First-principles data

Cu (Fm-3m), freestanding 1.14 nm (110) film, 9 atomic layers thick, top surface covered by an ordered chlorine overlayer at 5.5 atoms nm⁻² | RPBE on rescaled r²SCAN geometries (remark: not checked against measurements) | adsorption energy per Cl atom (against ½ Cl2, negative if bound, without zero-point energy) -1.86 eV
Mo (Im-3m), freestanding 1.18 nm (111) film, 13 atomic layers thick, top surface covered by an ordered chlorine overlayer at 5.8 atoms nm⁻² | PBEsol on rescaled r²SCAN geometries (remark: not checked against measurements) | adsorption energy per Cl atom (against ½ Cl2, negative if bound, without zero-point energy) -2.98 eV